Q: What does PBE give for monoclinic ZnAl (Cm) ((001) in-plane biaxial strain of -0.5%)?
A: The largest Zn–ligand distance in the first coordination shell is 2.861 Å and the strain perpendicular to the (001) plane is 0.415 %.

Task: estimate the r²SCAN result for orthorhombic ordered ZnSe0.6Te0.4 (Imm2).
Answer: largest Zn–ligand distance in the first coordination shell 2.635 Å

Q: What does PBE give for orthorhombic ordered Mg0.5Zn0.5O (Pmn2_1)?
A: The largest Zn–ligand distance in the first coordination shell is 2.018 Å.

Q: What does PBEsol give for orthorhombic FeZn3C4 (Immm)?
A: The largest Zn–ligand distance in the first coordination shell is 2.824 Å.

Q: What does PBEsol give for Mg3ZnO4 (Pmmm)?
A: The largest Zn–ligand distance in the first coordination shell is 2.138 Å.

Q: What does PBE give for monoclinic Pb6CdZnSe8 (P2/m) ((001) in-plane biaxial strain of -1.5%)?
A: The largest Zn–ligand distance in the first coordination shell is 2.562 Å and the strain perpendicular to the (001) plane is 1.204 %.

Task: estimate the LDA result for orthorhombic Hg2Zn3SeTe4 (Imm2).
Answer: largest Zn–ligand distance in the first coordination shell 2.612 Å

Q: What does PBE give for Fe6ZnSi (P2/m) (-1.6% uniaxial strain along [100])?
A: The largest Zn–ligand distance in the first coordination shell is 3.018 Å and the avg. transverse strain ε_T is 0.316 %.

Task: estimate the r²SCAN result for orthorhombic ordered Cd0.5Zn0.5Te (Pmn2_1) ((001) in-plane biaxial strain of -1%).
Answer: largest Zn–ligand distance in the first coordination shell 2.678 Å and strain perpendicular to the (001) plane 0.645 %

Q: What does PBEsol give for monoclinic MgCdZn2O4 (Cm) (+1.5% uniaxial strain parallel to [010])?
A: The largest Zn–ligand distance in the first coordination shell is 2.028 Å and the avg. transverse strain ε_T is -0.575 %.

Task: estimate the r²SCAN result for orthorhombic Mg2Zn2SeTe3 (Fmm2) (-1% uniaxial strain parallel to [100]).
Answer: largest Zn–ligand distance in the first coordination shell 2.671 Å and avg. transverse strain ε_T 0.279 %

Task: estimate the r²SCAN result for MgCd4ZnTe6 (Cm) (+1% biaxial strain in the (001) plane).
Answer: largest Zn–ligand distance in the first coordination shell 2.720 Å

Q: What does PBEsol give for monoclinic Mg3CdZn2O6 (Cm) (+3% uniaxial strain parallel to [010])?
A: The largest Zn–ligand distance in the first coordination shell is 2.014 Å and the avg. transverse strain ε_T is -1.145 %.

Task: estimate the PBEsol result for orthorhombic ZnGeN2.
Answer: largest Zn–ligand distance in the first coordination shell 2.033 Å

Q: What does r2SCAN+D3(BJ) give for orthorhombic Sn5ZnO6 (Pmm2) (-1% uniaxial strain parallel to [010])?
A: The largest Zn–ligand distance in the first coordination shell is 2.013 Å and the avg. transverse strain ε_T is 0.494 %.

Q: What does PBE give for monoclinic MgCd3Zn2O6 (Cm) ((001) in-plane biaxial strain of -0.8%)?
A: The largest Zn–ligand distance in the first coordination shell is 2.028 Å and the strain perpendicular to the (001) plane is 1.025 %.

Q: What does PBEsol give for CdZn2O3 (Imm2) (+0.75% biaxial strain in the (001) plane)?
A: The largest Zn–ligand distance in the first coordination shell is 1.982 Å and the strain perpendicular to the (001) plane is -1.220 %.

Task: estimate the PBEsol result for orthorhombic Mg5ZnO6 (Cmmm) (under 2.5 GPa pressure).
Answer: largest Zn–ligand distance in the first coordination shell 2.131 Å and dilatation ΔV/V -1.459 %

Q: What does r²SCAN give for Zn2SSe (Pmn21) (-0.8% biaxial strain in the (010) plane)?
A: The largest Zn–ligand distance in the first coordination shell is 2.450 Å and the strain perpendicular to the (010) plane is 0.653 %.

Q: What does PBEsol give for MgZnSnO4 (Imma) (+2.4% biaxial strain in the (001) plane)?
A: The largest Zn–ligand distance in the first coordination shell is 2.127 Å and the strain perpendicular to the (001) plane is -3.536 %.

Task: estimate the PBEsol result for orthorhombic ZnMnTe2 (Pmmm) ((010) in-plane biaxial strain of +0.75%).
Answer: largest Zn–ligand distance in the first coordination shell 2.858 Å and strain perpendicular to the (010) plane -0.610 %

Task: estimate the PBEsol result for orthorhombic ordered CaMg1.75Zn0.25 (Amm2) ((001) in-plane biaxial strain of +1%).
Answer: largest Zn–ligand distance in the first coordination shell 3.592 Å and strain perpendicular to the (001) plane -0.633 %

Q: What does PBE give for orthorhombic ordered Cd0.25Zn0.75O (Amm2) ((001) in-plane biaxial strain of +4.5%)?
A: The largest Zn–ligand distance in the first coordination shell is 2.084 Å and the strain perpendicular to the (001) plane is -7.317 %.

Task: estimate the PBEsol result for monoclinic Hg4Zn2Se3Te3 (Pm) ((100) in-plane biaxial strain of +3%).
Answer: largest Zn–ligand distance in the first coordination shell 2.703 Å and strain perpendicular to the (100) plane -3.021 %